First-principles data

[DFT-HSE06] U2PN2 (space group P-3m1): calculated band gap = 0.0 eV
[WC] B2SbAs (space group Cm), under uniaxial strain of +1% in the [100] direction: hole mass (harmonic mean over directions) = 0.280 m_e, energy relative to the unstrained cell = 1.168 meV/atom, uniaxial stress, positive in tension = 2.311 GPa
[G0W0+BSE] Bi2Si2O7 (space group C2/m), +0.5% biaxial strain in the (001) plane: refractive index at 589 nm with excitons = 2.068
[MACE-MPA-0 (machine-learned potential)] KLaTi2O6 (space group P4/mmm): energy of formation = -3.2 eV per atom
[DFT-HSE06] Li2MgSi (space group F-43m): calculated smallest direct gap = 2.619 eV
[SevenNet-0 (machine-learned potential)] AuAgCl5 (space group C2/m) (remark: doubtful: it relaxed to a cell whose proportions differ from the given one's by over 8%): bulk modulus = 11 GPa
[DFT-r2SCAN] Cu3AsS4 (space group P-43m), +3% uniaxial deformation along [001], cell otherwise fixed: mean distance to the nearest neighbour = 2.295 Å, shortest distance from S to its first shell of neighbours = 2.289 Å, longest distance from S to its first shell of neighbours = 2.319 Å
[GLLB-SC] Ge2Bi2Te5 (space group Cm): mean electron mass = 0.11 electron masses
[DFT-r2SCAN] ordered Ga1.5Al0.5NAs (space group Pm): lattice constant a = 5.988 Å, lattice constant b = 3.547 Å, lattice constant c = 6.196 Å, density = 5.224 g/cm³, mean distance to the nearest neighbour = 2.084 Å, β of the conventional cell = 90.08 °
[PET-MAD-S 1.6 (machine-learned potential)] YCuGeS3 (space group P2_1/m): volume = 21 Å³ per atom
[optPBE-vdW] PtFeCo6 (space group Cmmm): density of states within about 0.2 eV of the Fermi level = 1.139 states/eV per atom, spin polarisation near the Fermi level = -71.43 %, largest spin moment on one atom = 2.715 μB
[DFT-r2SCAN] ordered Mg0.75Zn0.25Se0.25S0.5Te0.25 (space group Fmm2): volume = 25 Å³ per atom
[DFT-r2SCAN] ScTaC2 (space group Pmmn), under uniaxial strain of -1% in the [100] direction: lattice constant a = 3.171 Å, lattice constant b = 4.534 Å, lattice constant c = 6.492 Å, density = 8.892 g/cm³, mean distance to the nearest neighbour = 2.216 Å, shortest distance from Sc to its first shell of neighbours = 2.271 Å
[CAM-B3LYP] KIn3I4 (space group Cmmm): calculated smallest direct gap = 4.335 eV
[PBEsol+U] Ba2MnO3 (space group P-3m1): largest spin moment on one atom = 4.654 μB
[DFT-r2SCAN] RbHg2InTe4 (space group I222): energy of formation = -0.5 eV per atom
[DFT-PBEsol] W2Pt4CuNi (space group P4/nmm): density of states within about 0.4 eV of the Fermi level = 0.659 states/eV per atom
[PBEsol+D3] K2BaSiSe4 (space group I-42m): volume = 31 Å³ per atom
[DFT-HSE06] L12 VIr3, under 2 GPa: bulk modulus = 378 GPa
[PET-OMat-S (machine-learned potential)] Rh5Ni2 (space group I4/mmm): elastic constant C44 = 160.5 GPa, Poisson's ratio (Hill average) = 0.271, longitudinal speed of sound in a polycrystal = 5.816 km/s, transverse speed of sound in a polycrystal = 3.260 km/s, elastic Debye temperature = 457.3 K
[PET-OMat-S+D3(BJ) (machine-learned potential)] C12H12O4 (space group C2/m), under 4.5 GPa (remark: without LO-TO splitting): top optical phonon = 3194 cm⁻¹
[DFT-r2SCAN] LiZnIn2 (space group R-3m): volume = 21 Å³ per atom
[WC] CaGaGe (space group P6_3/mmc), keeping the CaGaPb lattice: density of states within about 0.4 eV of the Fermi level = 0.278 states/eV per atom
[MGGAC] NbV3O10 (space group P1): calculated smallest direct gap = 1.962 eV